Calculations on Na2MgSnSe4 in I-4, No. 82 with PBEsol yield a lowest zone-centre optic mode frequency (negative when imaginary) of 49.87 cm⁻¹.
With PBEsol, we obtain for ScNbPt2Sn2 in Pmn2_1, No. 31 a lowest zone-centre optic mode frequency (negative when imaginary) of 74.51 cm⁻¹.